At the r2SCAN+rVV10+SOC level, a neutral Si interstitial in SrRh4Si3 (P4/mmm) (32-atom cell) shows a density of states within about 0.4 eV of the Fermi level of 0.320 states/eV per atom.
At the r2SCAN level, a neutral Al vacancy (site 3 of 6) in Ir3RhAl6 (P3m1) (30-atom cell) shows a mean outward shift of the defect site's first shell of neighbours of -0.015 Å and a largest shift of a host atom of 0.043 Å.
According to r2SCAN, N on the O site (site 2 of 3) in Ti8CO4 (P-4m2, no. 115) (1 out of 8) has a lattice constant a of 4.218 Å, a lattice constant c of 8.447 Å, a mean distance from the doped site to its 6 nearest neighbours of 2.068 Å and a change in volume per atom of 0.357 %.
At the HSE06 level, SnGeIn4Se8 (R3m) shows a density of states within about 0.4 eV of the Fermi level of 0.177 states/eV per atom.
At the r2SCAN level, Au on the Ag site in Ca3Pd2Ag intermetallic (P4/mmm, no. 123) (1 out of 4) shows a lattice constant a of 3.557 Å, a lattice constant c of 10.70 Å, a mean distance from the doped site to its 14 nearest neighbours of 3.340 Å and a change in volume per atom of -0.599 %.
At the r2SCAN+SOC level, a neutral Ta vacancy in TaRhCu2 intermetallic (I-4m2, no. 119) (36-atom host supercell) shows a density of states within about 0.4 eV of the Fermi level of 0.397 states/eV per atom.
At the BLYP level, Pt4NiGa intermetallic (Cmmm, no. 65) (remark: doubtful: it includes the strain energy of another functional's geometry) shows a formation energy of -0.20 eV per atom.
At the PBEsol level, a neutral Ti vacancy (site 2 of 3) in Ti5NbRu6 intermetallic (Immm, no. 71) (24-atom host supercell) shows a density of states within about 0.4 eV of the Fermi level of 0.355 states/eV per atom.
According to r2SCAN+SOC, a (100) slab of SrCuZnGe2 (strontium copper zinc germanide) (P4/nmm, no. 129) (8.6 Å thick) has a work function of 3.82 eV.
At the RS-DDH level, BaMg2S3 (barium magnesium sulfide) (Immm, no. 71) shows a calculated band gap of 3.46 eV.
At the r2SCAN+rVV10 level, As on the S site in Sc2GeS (R-3m, no. 166) (1 out of 7) (remark: doubtful: it includes the strain energy of another functional's geometry) shows a substitution energy of 1.59 eV.
At the r2SCAN level, the (100) surface of TaMo (C2/m) (4.0 Å film) shows a surface energy of 3.11 J/m².
At the HSE06 level, Ta2Co2AlSb (tantalum cobalt aluminum antimonide) (I-42d, no. 122) shows a calculated widest gap near the Fermi level of 1.378 eV and a calculated gap between filled and empty levels of 1.378 eV.
According to PBEsol, Mg5CdHg2Se8 (magnesium cadmium mercury selenide) (Cm, no. 8) has a hole mass (harmonic mean over directions) of 0.225 m_e and an energy of mixing from Cd3HgSe4 and Mg3HgSe4 in the R3m structure of 0.579 meV/atom.
According to PET-MAD-S 1.6 (machine-learned potential), a (10-10) slab of Fr2ThI6 (francium thorium iodide) (P-3m1, no. 164) (14.5 Å thick) has a surface energy of 0.09 J/m².
At the PBEsol level, a (11-20) slab of RhCoPt2 intermetallic (R-3m, no. 166) (9.4 Å thick) shows a mean distance to the nearest neighbour of 2.543 Å, a distance between the film's outermost nuclei of 7.947 Å and a shortest distance between two atoms of 2.382 Å.